DFT results

Q: What does ωB97M-V/SMD//B3LYP-D4 give for aq. ClO⁻ oxidation of GeH(OH)<sub>2</sub>-SiH<sub>3</sub> (Ge-Si bond, cluster model for SiGe) (3 more waters included explicitly, 1 mol dm⁻³ etchant, oxidation proceeds stepwise) (remark: this method missed its lab check; only the oxidant's O transfer was searched, and its Cl transfer may be much faster; ωB97M-V's barriers for Ge and SiGe are far above those from measured etch rates)?
A: The Gibbs energy of activation at 25 °C taken as the largest increase from the reactants or any preceding minimum is 50.5 kJ/mol, the log10 of the Eyring rate constant per bond (s⁻¹) at 25 °C and 1 M etchant is 3.9 and the Eyring log(k<sub>2</sub>/M⁻¹ s⁻¹) per bond at 25 °C and infinite dilution is 3.9.

Task: estimate the PBEsol at r2SCAN's lattice result for an As vacancy complexed with a C-for-As substitution in zinc-blende AlAs (charge +2, Cs symmetry, local vibrational mode: the highest of 8, mainly a stretch of Al-C) (remark: the structure may be metastable in r2SCAN).
Answer: harmonic vibrational frequency (64-site supercell, single k-point) 701 cm⁻¹

Task: estimate the HISS result for Cu on Al's site in rhombohedral LaAlO3 (R-3c) (net spin 2 μB at charge 0 and 1 μB at charge -1) (remark: from an extrapolated curve; such barriers missed their lab check, and real ones can be far lower).
Answer: classical activation energy for electron capture at charge 0, from the CC diagram 1.61 eV

Task: estimate the r2SCAN+rVV10 result for the band of the O-H stretch of hydrogen-bonded OH bonded to two Al (2 modes per cell) at the reacting site before the step O-H* + (O)2HfCl2* → (O)3HfCl* + HCl (earlier: HfCl4 binds at O-H and loses Cl as HCl, then the grafted group loses Cl as HCl to another O-H) on α-Al<sub>2</sub>O<sub>3</sub>(0001) (hydroxylated, bridging OH: 15.3 nm⁻²) (in-plane cell area of 1.4 nm²) (remark: not checked against measurements).
Answer: infrared intensity per cell for polarization perpendicular to the surface 98 km/mol

Q: What does optB88-vdW on rev-vdW-DF2 geometries give for an ordered monolayer of the phosphonic acid C6H6F9O3P (R-PO(OH)2 → RPO3H* + H*, R = 1H,1H,2H,2H-perfluorohexyl, H* on a surface anion) on bare (-111)-oriented monoclinic ZrO<sub>2</sub> surface (Γ = 2.25 molecules nm⁻², 1/cell) (remark: not checked against measurements; protons moved, so the layer isn't quite the equation's product)?
A: The ΔE<sub>rxn</sub> per molecule (vs uncoated surface + gas, negative if favourable) is -4.16 eV.

Q: What does DD-PBE0 on HSE06 geometries give for a Mg-for-Si substitution complexed with an Al-for-Si substitution in 4H-SiC (P6<sub>3</sub>mc) (4H polytype, charge 0, spin 3/2, on the hexagonal site of Si and the quasi-cubic site of Si, about Cs symmetry, nucleus: Mg with 4 C at 2.10 to 2.13 Å, part of the defect, 2.1 Å from the atom with the most spin) (remark: the isotropic part lacks core polarization)?
A: The ²⁵Mg isotropic hyperfine coupling constant is 7.40 MHz and the anisotropic ²⁵Mg hyperfine coupling constant b (A∥ = a + 2b) is -0.38 MHz.

Q: What does transition-state theory on rev-vdW-DF2//r2SCAN+rVV10 give for the reaction WCl4* → WCl3* + Cl* (further dissociation; following WCl5 → WCl4* + Cl*; the grafted W is bonded to four Al of the surface) on bare Al(111) (1.10 nm² cell) (remark: not checked against measurements; a lower path may exist; the saddle may be that of another motion)?
A: The log10 of k in 1/s for the activated step at a temperature of 100 °C is 6.2, the log10 of k in 1/s for the activated step at a temperature of 200 °C is 7.8, the log10 of k in 1/s for the activated step at a temperature of 300 °C is 8.8 and the log10 of k in 1/s for the activated step at a temperature of 400 °C is 9.5.

Task: estimate the rev-vdW-DF2 result for SiH<sub>2</sub>I<sub>2</sub> adsorbed on (112)-oriented, Si-terminated tetragonal MoSi<sub>2</sub> after prior adsorption of 5.6 I atoms/nm² (in-plane cell area 1.24 nm²) (remark: the surface itself rearranges; the search may have missed a lower arrangement of the layer).
Answer: max. I-Si bond length (adsorbate) 2.47 Å and max. Si-H bond length (adsorbate) 1.49 Å

Task: estimate the LAK on r2SCAN geometries result for an O atom (bonded to 1 Ga and 2 Zn; to 1 In, 1 Ga and 1 Zn without the defect; 2.77 Å from the defect) at an O vacancy holding one H (charge -1; as H on metal; the missing O was bonded to 1 Ga and 2 Zn; nearest metals Ga at 1.8 Å, Zn at 1.9 Å, Zn at 2.5 Å, Ga at 2.9 Å and Zn at 3.4 Å) in amorphous In-Ga-Zn oxide (In:Ga:Zn = 1:3:6) (remark: such values missed their lab check; a learned potential made the glass; it may ionize in a larger cell; metals trap two of the electrons, and in HSE06 such forms are almost never as stable as charge +1).
Answer: ¹⁷O NMR quadrupolar coupling parameter C_Q 5.02 MHz

Q: What does HSE06 on r2SCAN geometries give for a Ga atom (bonded to 4 O; 2.53 Å from the defect) at an O vacancy (charge +2; the missing O was bonded to 3 Ga; nearest metals Ga at 2.5 Å, Ga at 3.3 Å, Zn at 3.3 Å, Zn at 3.4 Å and Ga at 3.5 Å) in amorphous Ga-Zn oxide (Ga:Zn = 2:1) (remark: such values missed their lab check; a learned potential made the glass; includes a lasting rearrangement of the glass)?
A: The ⁷¹Ga C_Q is 33.9 MHz.

Q: What does r2SCAN give for Ru (Fm-3m) (shear plane (001), shear direction [110], remaining stresses zero)?
A: The stiffness of the softest long-wavelength acoustic mode at a shear strain of 3.5% is 118.0 GPa.

Q: What does r2SCAN+rVV10 give for one Mn atom on free-standing pristine monolayer 1H-WSe<sub>2</sub>, at 2% biaxial tension (relaxed adsorbed position, 81 atoms per periodic cell of the sheet) (remark: the spin state depends on the k-mesh)?
A: The ε<sub>HOMO</sub> relative to E<sub>vac</sub> on the atom's side is -3.96 eV and the LUMO energy relative to the vacuum level on the atom's side is -3.86 eV.

Task: estimate the rev-vdW-DF2 result for chd adsorbed on Mo(110) precovered with 1.1 PhMe per nm² (1.75 nm² cell, chd: 1,3-cyclohexadiene).
Answer: d(C_ads–Mo_surf), shortest 2.18 Å, d(H_ads–Mo_surf), shortest 2.10 Å, longest C-C bond length in the adsorbate 1.54 Å and C–H bond distance in the adsorbate 1.14 Å

Task: estimate the PBEsol on rescaled r2SCAN geometries result for cleavage through a sheet of interstitial Cu in the (10-10) plane of GaN (P63mc) (wurtzite structure, 1.51 Cu per nm² or 1 per 4 primitive cells of the plane, neutral cell, cut between atomic planes 1.84 Å apart, with Ga and N outermost on both sides) (remark: not checked against measurements; may be of another magnetic state).
Answer: rigid ΔW<sub>sep</sub> per Cu atom (doped minus pure crystal) -3.14 eV, critical stress σ<sub>c</sub> for rigid cleavage, estimated at the r²SCAN peak-stress opening 30.2 GPa and relative change in peak traction compared with the pure crystal, estimated at the r2SCAN peak opening -16.2 %

Q: What does TASK on r2SCAN geometries give for sulfur-doped GaP (F-43m) with a dopant concentration of 7.7×10²⁰ atoms/cm³ (3.12% of the phosphorus replaced) (periodic neutral impurities, r2SCAN lattice of the undoped host, spin-orbit coupling neglected) (remark: the same calculation in HSE06 missed its lab check; the sampled k-points may miss some valleys)?
A: The E<sub>F</sub> relative to the VB edge is 2.602 eV, the electron conductivity effective mass is 0.411 m_0 and the unscreened plasma energy ħω_p is 1.61 eV.

Q: What does optB86b-vdW on r2SCAN geometries give for vacancy-mediated Pt diffusion in ZrSi<sub>2</sub> (Cmcm) (replacing Si, paired with a vacancy on the Si sublattice, axis lengths c < a < b) (remark: the same calculation in r2SCAN missed its lab check)?
A: The activation energy of diffusion at a fixed vacancy concentration is 1.96 eV.

Q: What does PBEsol on r2SCAN geometries give for an extra Ta atom in organosilicate glass (SiCOH) with two methyl groups to three Si (charge +1, Fermi level at mid-gap, mean over cells' lowest sites) (remark: not checked against measurements; the glass is a bond-switching model)?
A: The solution energy referenced to bulk Ta is 3.94 eV and the solution energy (atomic Ta reference) is -4.99 eV.

Q: What does r2SCAN give for Zn-site-doped ZnO (P63mc, [As]/([As]+[Zn]) = 6.25%, N_As = 2.6×10²¹ cm⁻³) (periodic neutral dopants, r2SCAN lattice of the undoped material, dopant site symmetry m, SOC not included) (remark: the same calculation in HSE06 missed its lab check; the Fermi level is uncertain)?
A: The E<sub>F</sub> relative to the VB edge is 2.967 eV and the increase in the optical absorption threshold energy is 1.965 eV.

Task: estimate the r2SCAN ΔSCF on r2SCAN+rVV10 geometries result for a surface Hf atom (bonded to 4 O and 2 F, and to C of the adsorbate; 1.1 Å below the adsorbate-free surface's top heavy atom) beside intact adsorbed CO on surface-fluorinated monoclinic HfO<sub>2</sub>(001) bearing 7.6 bridging fluorine atoms per square nanometer (coverage = 0.95/nm2) (remark: its lab check passed, but had no case like this; one of several forms of this termination; the surface is metastable, as it has a lower form; less sure for a transition metal in a compound).
Answer: Hf 4f7/2 core-level shift with respect to the substrate line 0.16 eV, Hf 4f7/2 BE shift from the substrate line (initial-state part only) -0.15 eV and screening component of the substrate-referenced hafnium 4f7/2 binding-energy shift 0.31 eV

Q: What does rev-vdW-DF2 give for CH* on Co/Si-terminated CoSi(100) with Si* preadsorbed at 15.4 nm⁻² (in-plane cell area 1.17 nm²)?
A: The q<sub>ads</sub> (Bader) is -1.88 e, the change in work function due to adsorption is -0.20 eV and the largest harmonic frequency of the adsorbed species is 2989 cm⁻¹.

Q: What does RPBE//rev-vdW-DF2 give for the reaction IrCp(CO)2* → Ir(cyclo[CCHCHCHCH])(CO)2* + H* on Ir(111) precovered with 1.2 (Cp) per nm² (in-plane cell area 1.61 nm²)?
A: The apparent activation energy relative to the gas-phase reactant is -0.36 eV and the change in apparent activation energy relative to the clean surface, both measured from the gas phase is 0.32 eV.

Task: estimate the r2SCAN result for an O vacancy with added 2 H near the interface of SiO2 on Si(001) (model 3) (0.4 Å into the amorphous SiO2 from interface 1) (remark: one site in one model; shallow levels aren't counted).
Answer: stable charge q for E<sub>V</sub> ≤ E<sub>F</sub> ≤ E<sub>C</sub> of Si 0.00 e

Q: What does r2SCAN molecular dynamics give for a recoil event initiated on the phosphorus sublattice of InP (F-43m) (4-fold coordinated by In, 144 atoms in the cell, 0 K, knock-on direction ≈3° from [100] and 52° from an outward bond vector, In atom 4.5 Å ahead and 1.9 Å off that line, one run with recoil energy 10.9 eV)?
A: The ΔE<sub>pot</sub> at 38.62 fs (relative to the pristine crystal) is 6.10 eV, the ΔE<sub>pot</sub> at 58.64 fs (relative to the pristine crystal) is 8.53 eV, the ΔE<sub>pot</sub> at 88.5 fs (relative to the pristine crystal) is 9.23 eV, the ΔE<sub>pot</sub> at 130.24 fs (relative to the pristine crystal) is 8.86 eV, the ΔE<sub>pot</sub> at 192.85 fs (relative to the pristine crystal) is 8.45 eV and the ΔE<sub>pot</sub> at 291.98 fs (relative to the pristine crystal) is 8.07 eV.

Q: What does PBEsol give for the band of the bend of OH bonded to Si (mixed with the motion of the slab's own bonds; Si-O stretch of OH bonded to Si; 9 modes per cell) on OH–Si(111) with one OH on every atop site (in-plane cell area of 1.2 nm²) (remark: not checked against measurements; an idealized termination)?
A: The infrared intensity per cell for polarization perpendicular to the surface is 280 km/mol.